Computed values

F adsorbed at 11.9 nm⁻² on Ru(0001) bearing a 0.25 ML (2×2) adlayer of hcp-site O, reaction F(g) → F(surface), periodic surface cell, 1.01 nm² in area by RPBE//r²SCAN+rVV10 (remark: r2SCAN+rVV10 missed its lab check; a rebuilt layer, which a real surface needn't reach) => mean reaction energy (from zero up to this coverage) -3.26 eV
Hacac (enol) on bare RuAl(110), adsorbed as the whole molecule, 1.00 per square nanometre by rev-vdW-DF2 (remark: the same calculation in r2SCAN+rVV10 missed its lab check) => adsorption energy (negative if bound) -1.62 eV
gas-phase dissociative ionization e⁻ + SiCl(NHMe) → Si(NHMe) + Cl⁺ + 2 e⁻ by PBE0-D3(BJ)//ωB97X-D3(BJ) (remark: not checked against measurements) => thermochemical threshold energy at 0 K 17.43 eV
gas-phase dissociation Mo(C2Me2)(CO)4 → Mo(CO)4 + MeC≡CMe, C2Me2: 2-butyne by B2GP-PLYP-D3(BJ)//ωB97X-D3(BJ) (remark: not checked against measurements) => bond dissociation energy at 0 K 1.85 eV